DFT results

* amorphous HfO2 with 6.7 OH groups/nm², Cl atom (bonded to W, and to Hf of the surface) of intact adsorbed WCl6, coverage = 0.84/nm2: HSE06 ΔSCF on r²SCAN+rVV10 geometries (remark: its lab check passed, but had no case like this; one small patch, and a learned potential made the glass; at best metastable, as a reacted form is lower; a bond of the surface opens) BE(Cl 2p3/2) relative to E_vac of the surface prior to adsorption (single-line experimental calibration) 202.49 eV
* α-cristobalite SiO2(101) slab with single (Q3) silanols at a coverage of 4.9 nm⁻², O atom (in C3H9O4Si; bonded to 2 O) of the adsorbed product of the step O-SiHMe(OEt)* + O3 → O-SiH(OEt)(OOOMe)* (earlier: SiHMe(OEt)2 binds at O-H and loses OEt as EtOH), coverage = 0.61/nm2: HSE06 ΔSCF on r²SCAN+rVV10 geometries (remark: its lab check passed, but had no case like this; the product may have lower forms; less sure, as electrons probably drifted into a level that the hole pulls down) BE(O 1s) relative to E_vac of the surface prior to adsorption (single-line experimental calibration) 540.72 eV, O 1s binding energy shift relative to the substrate peak 2.77 eV